1. antimony telluride, 2D sheet: DFT (PBEsol) electron affinity χ 4.3 eV